Compound & Symmetry & System & Method & Remark & Result \\
\hline
W substituting for Al at the coincidence interface of NiAl(110) with bcc Ta(110) & - & substituting on the most open Al site, one solute atom per 0.70 nm², matched at 2:3 surface cells, rotated by 0°, Ta strained by 0.1% and 0.1% & DFT-r2SCAN & not checked against measurements; an idealized interface, with no sites tried inside the Ta & solute segregation energy, referenced to a substitutional site in bulk NiAl (negative values favour segregation) -0.48 eV \\
adsorbate-free β-phase Ga2O3(010) & - & ordered monolayer of the thiol C6H6S (R-SH → RS* + H*, R = phenyl, H* on a surface anion), areal density 4.37 nm⁻², 3-molecule supercell & r²SCAN+rVV10 on rev-vdW-DF2 geometries & this kind of calculation missed its lab check; such changes were mostly too negative & work function change upon coating (vacuum level shift, no band bending) -1.23 eV \\
RuCp2 adsorbed on fluorinated rutile GeO2(110), with 5.6 terminal F and 5.6 bridging F per nm² & - & coverage 0.93 per nm², intact & r²SCAN+rVV10 & the gap nearly closes, so it's sensitive to the cell and method & adsorbate net charge from Bader analysis 0.49 e; VL shift upon adsorption -2.32 eV; unsigned net spin moment of the adsorbate by Hirshfeld population analysis 0.45 μB \\
bare Ge(100)-p(2×2) surface with asymmetric dimers & - & one impact of a neutral 25 eV Ar atom, impinging normally, impact parameters 1.00 Å (Ge, 1.6 Å below the top) and 1.57 Å (Ge, 3.0 Å below the top), slab 0 K, at the peak-force instant for the projectile & r²SCAN+rVV10 on r²SCAN geometries & not checked against measurements; one trajectory, not a mean & potential energy V (zero for the slab at rest with the projectile far away) 11.00 eV \\
elementary step ZrF4(ads) + SiI3(ads) → ZrF3(ads) + SiFI3(ads) on Si-terminated ZrSi2(021) (c < a < b axis setting) & - & - & harmonic transition-state theory on optB88-vdW//rev-vdW-DF2 & the same calculation in rev-vdW-DF2 missed its lab check on barriers; further bonds break past the saddle & 200 °C forward rate constant per site at unit coverages, log10(k/s⁻¹) 3.9; 300 °C forward rate constant per site at unit coverages, log10(k/s⁻¹) 5.5; 400 °C forward rate constant per site at unit coverages, log10(k/s⁻¹) 6.7; common logarithm of the rate constant of the back reaction in s⁻¹ per site, at 300 °C and unit coverages 12.5 \\
amorphous 1:3:6 indium-gallium-zinc oxide & - & O atom (bonded to 4 Zn; 3.88 Å from the defect) at an O vacancy holding one H (charge -1; as H on metal; the missing O was bonded to 1 Ga and 2 Zn; nearest metals Ga at 1.8 Å, Zn at 1.9 Å, Zn at 2.5 Å, Ga at 2.9 Å and Zn at 3.4 Å) & LAK on r²SCAN geometries & such values missed their lab check; a learned potential made the glass; it may ionize in a larger cell; metals trap two of the electrons, and in HSE06 such forms are almost never as stable as charge +1 & C_Q(¹⁷O) 2.40 MHz \\
ScAl & Pm-3m & vacancy-mediated migration of Os, Al-site substitutional–vacancy pair, vacancy also on the Al site & optB86b-vdW on r²SCAN geometries & not checked against measurements; activation energies built on it missed their lab check & barrier to long-range 3D migration 2.88 eV; peak energy of the highest impurity–vacancy exchange step, measured from the most strongly bound impurity–vacancy pair 2.88 eV \\
one additional C atom incorporated in an amorphous MoN matrix & - & average over simulation cells, zero-point energy not included & PBEsol on rescaled r²SCAN geometries & not checked against measurements; a most stable site has a host atom moved to another place, and a lower one may have been missed; a learned potential made the glass & solution energy per solute atom at the energetically preferred site, with respect to diamond 0.11 eV \\
clean (1-102) face of Al2O3 in the alpha phase & - & O atom (bonded to C, and to Al of the surface; accepting an H bond from O) of intact adsorbed acetylacetone (enol), θ = 0.82 nm⁻² & r²SCAN ΔSCF on r²SCAN+rVV10 geometries & not checked against measurements; at best metastable, as a reacted form is lower & O 1s binding energy minus that of O bonded to C in gaseous acetylacetone 1.07 eV; initial-state part of the O 1s shift (relative to O bonded to C in gaseous Hacac) 2.04 eV; final-state part of the O 1s core-level shift relative to O bonded to C in gas-phase Hacac -0.97 eV \\
a-Ga-Zn-O (cation ratio Ga:Zn = 1:5) & - & O atom (bonded to 4 Zn; 2.62 Å from the defect) at interstitial H (charge -1; as H on metal; nearest metals Zn at 1.6 Å, Zn at 1.7 Å, Zn at 3.1 Å, Zn at 3.5 Å and Ga at 3.5 Å) & DFT-r2SCAN & not checked against measurements; a learned potential made the glass; usually not the lowest form at this charge; includes a lasting rearrangement of the glass; without the cell's charged background, about 0.2 eV higher per unit of positive charge; with the core hole its sign may differ & O 1s BE shift (initial state only) vs. mean O BE of the defect-free film 0.04 eV; O 1s BE shift (initial state only, same atom, defective minus pristine) -0.25 eV \\
ordered Ga0.5Al0.5Sb & P-4m2 & Bi_Ga, atomically ordered alloy & DFT-HSE06 & a charge may not be stable & highest stable charge state 2 e \\
ZrO2(-111) (monoclinic, fluorinated surface, 18.0 F/nm²) & - & ligand transfer F* + SnCl4 → Cl* + SnFCl3, which hands Cl to a top Zr atom (originally bonded to 5 F and 3 O), in-plane supercell area: 1.33 nm2 & HSE06-D3(BJ)//r²SCAN+rVV10 & r2SCAN+rVV10 missed its lab check on barriers; a higher saddle may lie on the way; the saddle may be that of another motion; the starting site has a lower form; the surface is metastable, as it has a lower form & E(TS) − E(adsorbed state) 0.73 eV; ETS relative to the separated reactants 0.03 eV; ETS − E_products(ads) 0.05 eV \\